DFT results

At the DFT (PBEsol) level, LiPdIn$_2$ (space group Fm-3m) shows a density of states within about 0.2 eV of the Fermi energy of 0.259 states/eV per atom, an average Fermi velocity of 10.52 10⁵ m/s, a ħω_p (directional average) of 6.861 eV and a bulk resistivity × MFP, directional mean of 12.10 10⁻¹⁶ Ω m². According to SCAN, La2IrCuSb4 (space group P-4m2) has a density of states within about 0.2 eV of the Fermi energy of 0.611 states/eV per atom.